PBEsol on r2SCAN+rVV10 geometries run on a free-standing (100) film of 6 cation layers cut from monoclinic (P21/c) Hf0.5Zr0.5O2, Hf and Zr in alternate planes, with 4 H2O taken up on each face per 27 Å² cell (remark: the same calculation in r2SCAN+rVV10 missed its lab check) finished: surface energy (mean of both faces, relative to the crystal and free H2O at 0 K) = -1.00 J/m², energy change from the bare film (per H2O taken up, negative if favorable) = -1.155 eV